## trigonal SnGe3Si8 (P3m1), neutral V_Si (site 3 of 8), relative to the pure elements, supercell of 36 atoms
DFT-PBEsol results
formation energy E_f: 1.25 eV

## trigonal ordered Cd0.25Zn0.75S0.75Se0.25 (P3m1), neutral V_Zn (next to 4 S), +3% biaxial epitaxial strain on (0001) (ordered-phase indexing), 32-atom simulation cell, elemental phases as reference
PET-MAD-S 1.6 (machine-learned potential) results
formation energy E_f: 4.41 eV

## α-MoSi2, neutral H_i, supercell of 27 atoms, under silicon-rich conditions
DFT-PBEsol results
formation energy E_f: 1.20 eV

## trigonal tantalum niobium tungsten carbide TaNb2WC2 (P3m1), neutral V_Ta, relative to the pure elements, supercell of 24 atoms
PET-OMAD-S (machine-learned potential) results
formation energy E_f: 4.77 eV

## rhombohedral ordered NaTa0.5Nb0.5O3 (R-3), neutral Na_Nb, relative to the pure elements, supercell of 40 atoms
DFT (LDA) results
remark: doubtful: it includes the strain energy of another functional's geometry
formation energy E_f: 13.54 eV

## trigonal ordered Ta0.5Nb0.5S1.5Se0.5 (P3m1), neutral V_Nb, relative to the pure elements, supercell of 24 atoms
PET-OMAD-S (machine-learned potential) results
remark: doubtful: it includes the strain energy of another functional's geometry
formation energy E_f: 5.88 eV

## trigonal beryllium yttrium niobium silicide Be2YNbSi2 (P-3m1), neutral Be_Si, +2% biaxial epitaxial strain on (0001) (ordered-phase indexing), 24-atom simulation cell, elemental phases as reference
PET-OMat-S (machine-learned potential) results
formation energy E_f: 1.07 eV

## trigonal Sc2Ge2Te5 (P-3m1), neutral Sc_Ge, relative to the pure elements, supercell of 36 atoms
PET-OMat-S (machine-learned potential) results
remark: doubtful: it includes the strain energy of another functional's geometry
formation energy E_f: -2.19 eV